| Crystal | Space group | Functional | Electronic permittivity by r2SCAN | measured |
|---|---|---|---|---|
| CdAlSbTe | R3m | r2SCAN | 8.99 | - |
| wurtzite GaAs | - | r2SCAN | 10.93 | GaAs (F-43m): electronic permittivity = 10.9 (300 K) |
| H14SiC4N2F6 | P-1 | r2SCAN | 2.15 | - |
| In6MoO12 | R-3 | r2SCAN | 5.19 | - |
| Ba4Ti3O10 | Fmm2 | r2SCAN | 4.97 | - |
| tetragonal Y2Ge2O7 | - | r2SCAN | 3.49 | - |
| La(HCO2)3 | R3m | r2SCAN | 2.93 | - |
| tetragonal CsAuI3 perovskite | I4/mmm | r2SCAN | 11.81 | - |
| Zn2AlO2N | Cmc21 | r2SCAN | 4.12 | - |
| Na2BeSnS4 | I-4 | r2SCAN | 4.45 | - |
| chalcopyrite BeSnAs2 | I-42d | r2SCAN | 11.21 | - |
| RbLiSe2O7 | P-1 | r2SCAN | 2.56 | - |
| Ag2HgGeSe2S2 | P1 | r2SCAN | 8.30 | - |
| Cu2BeGeS4 | I-4 | r2SCAN | 7.86 | - |
| chalcopyrite AgAlSe2 | I-42d | r2SCAN | 6.11 | - |
| Ca2ZnO3 | Cmc21 | r2SCAN | 3.41 | - |
| Ba2Ti3O8 | C2/m | r2SCAN | 4.48 | - |
| BaAuO2 | C2/m | r2SCAN | 5.43 | - |
| Sr3TeO6 | P21/c | r2SCAN | 3.40 | - |
| ZnO | F-43m | r2SCAN | 4.51 | ZnO (P63mc): electronic permittivity = 3.7 |
| Ta2P4O15 | P21 | r2SCAN | 2.75 | - |
| kesterite Ag2ZnSnTe4 | - | r2SCAN | 11.21 | - |
| BaAl(BO3)F2 | P-62c | r2SCAN | 2.69 | - |
| MgIn2SnN4 | I-4 | r2SCAN | 7.07 | - |